First-principles data

Crystal  Space group  Case  experiment  Functional  CBM depth below vacuum [eV]
α-Al$_{2}$O$_{3}$ (0001)  R-3c  thickness t = 8.7 Å  Al2O3 (phase not stated): electron affinity 1.35 eV  HSE06@PBE  1.4